Simulation summary

Within r²SCAN, nickel at the coincidence-lattice interface of iridium (111) with the (0001) face of β-phase Si3N4 (one solute atom per 1.60 nm², with Si3N4 strained 3.2% and 3.2% to fit a 25:3 surface-cell match at 30° rotation) (remark: not checked against measurements; an idealized interface, with no sites tried inside the Si3N4; the fracture surfaces are metastable) is found to have a free-surface segregation energy from a substitutional site in bulk Ir (negative if bound) (solute on the Ir fracture surface) of -0.28 eV.